DFT-HSE06 run on Ca2PdCuAl4 (Amm2), (010) surface, 10.4 Å film finished: vacuum work function = 3.74 eV
DFT (LDA) run on rhombohedral BiKSeTe(11-20) slab (R3m), 4.4 Å film finished: ionization potential = 4.68 eV